RbLiZnTeS in C222$_{1}$
functional: optB86b-vdW
remark: doubtful: it includes the strain energy of another functional's geometry
energy of mixing from RbLiZnTe2 and RbLiZnS2 in the I-4m2 structure: 28.00 meV/atom